Simulation summary

Within PBEsol, Ba2LuRuO6 (Fm-3m) (started as P-1) (remark: not the ground state; doubtful: differences from other cells or methods may come from unequal k-meshes, smearings or other settings) is found to have a net magnetization of 0.29 μ_B/atom.
PAt3 (R-3) (+1.5% (0001) biaxial strain, out-of-plane dimension fixed) was studied in DD-PBE0, where its theoretical smallest direct gap equals 1.794 eV.
Within PET-OMat-S (machine-learned potential), YRu3Ni2 (P6/mmm) is found to have a formation enthalpy of -0.10 eV/atom.
Within AM05, GaLuO3 (P2/m) (remark: doubtful: it includes the strain energy of another functional's geometry) is found to have a formation enthalpy of -2.35 eV/atom.
Within PET-OMat-S (machine-learned potential), Ag3GaTe4 (I-42m) is found to have a bulk modulus B of 40 GPa.
V2ZrTiSi4 (Pm) was studied in PET-OMAD-S (machine-learned potential), where its lowest ω_opt(Γ) (< 0 if imaginary) equals 160.1 cm-1.
Ag2CdSiS2Se2 (C2) (+0.8% uniaxial strain along [010]) was studied in HSE06, where its lattice parameter a equals 13.08 Å, its lattice constant b equals 5.736 Å, its c lattice constant equals 5.674 Å, its theoretical density equals 4.979 g/cm3, its average nearest-neighbor distance equals 2.335 Å and its min. Cd–1NN distance equals 2.596 Å.
Sb2Ga3As5 (Imm2) was studied in PBEsol, where its formation enthalpy equals -0.08 eV/atom.
ScInS3 (Cmc21) was studied in r2SCAN+D3(BJ), where its mean atomic volume equals 23.2 Å³/atom.
Within HSE06, CuSiPS (R3m) is found to have a formation enthalpy of -0.42 eV/atom.
ZrTa4Mo (Amm2) (+1.5% isotropic strain within the (010) plane) was studied in SCAN+rVV10, where its density of states within about 0.2 eV of the Fermi energy equals 1.285 states/eV per atom.
Co4CuAg (P4/mmm) was studied in PBEsol+SOC, where its net magnetization equals 1.06 μ_B/atom.